HSE06@PBE run on rhombohedral LiNbS3 (R3c, #161), (11-20) surface plane, 6.3 Å film finished: electron affinity χ = 4.5 eV
AM05 run on CdHgTe2, (11-20) film, about 7 Å thick ({110} on the underlying cubic axes), with S for the outermost Te finished: ionization energy = 5.5 eV
PBE+D3(BJ) run on alpha-stannous oxide, two-dimensional crystal, 1 layer finished: energy of cleavage = 0.5 J/m^2
revPBE run on Cu3Au-type Ni3Mn, (111) surface plane, 8.1 Å film (remark: doubtful: it includes the strain energy of another functional's geometry) finished: surface formation energy = 1.9 J/m^2
MACE-MPA-0+D3(BJ) (machine-learned potential) run on rhombohedral NaBiSeTe (R3m, #160), V_Na^0 defect, 28-atom cell, from the pure elements finished: defect formation enthalpy ΔH_f = 2.0 eV
PW91 run on cubic ordered Na0.25Li0.75H (Pm-3m, #221), V_Li^0 defect, 32-atom cell, from the pure elements (remark: doubtful: it includes the strain energy of another functional's geometry) finished: defect formation enthalpy ΔH_f = 3.0 eV
PBE run on CaCd2As2 (P-3m1), (11-20) surface, 8.9 Å film finished: surface formation energy = 0.6 J/m^2
PET-OMAD-S (machine-learned potential) run on rhombohedral Y2NP (R-3m, #166), La_Y defect, 1 in 14 finished: substitution energy = 1.1 eV